DFT results

| Crystal | System | Method | Result |
|---|---|---|---|
| intermediate in the aqueous cleavage of the B-F bond of [B(OH)F2-F]⁻ by water | 3 further explicit waters, in pure water, dissociative path; at this point: with the bond broken and nothing in its place | ωB97M-V/SMD//B3LYP-D4 | central B atomic charge (IAO) 1.14 e; IAO charge on the leaving F -0.67 e |
| intermediate in the aqueous cleavage of the B-O bond of [B(OH)2F-OSiH3]⁻ (a cluster model of borosilicate glass) by water (helped by H3PO4) | 3 further explicit waters, etchant at 1 mol/L, dissociative path; at this point: with the bond broken and nothing in its place | ωB97M-V/SMD//B3LYP-D4 | central B atomic charge (IAO) 1.06 e; IAO charge on the leaving O -0.94 e |
| intermediate in the aqueous cleavage of the B-O bond of [B(OH)3-OSiH3]⁻ (a cluster model of borosilicate glass) by water (helped by H3PO4) | 3 further explicit waters, etchant at 1 mol/L, dissociative path; at this point: with the bond broken and nothing in its place | ωB97M-V/SMD//B3LYP-D4 | central B atomic charge (IAO) 0.96 e; IAO charge on the leaving O -0.92 e |
| intermediate in the aqueous cleavage of the B-O bond of [B(OH)3-OH]⁻ by H2O2 (keeping its O-O bond) | 3 further explicit waters, etchant at 1 mol/L, dissociative path; at this point: with the bond broken and nothing in its place | ωB97M-V/SMD//B3LYP-D4 | central B atomic charge (IAO) 0.96 e; IAO charge on the leaving O -0.82 e |